Crystal	Symmetry	Method	me* [m₀]
Al1 As8 Ga7	F-43m	r2SCAN	0.07
Ca4 Ce3 N8 Pu1	R-3m	r2SCAN	27.00
Bi2 Mg1 O6 Sn1	P2_1/c	r2SCAN	0.76
Eu2 Ge1 Se4	P2_1	r2SCAN+rVV10	1.00
O9 Ra3 Ta2 Ti1	P-1	r2SCAN+U	0.71
Br3 Ca2 Cl4 Cs3	Immm	r2SCAN+rVV10	0.46
As2 Ba2 Si1	P2_1/c	r2SCAN+rVV10	0.47
P14 Sr3	P2_1/c	r2SCAN	1.10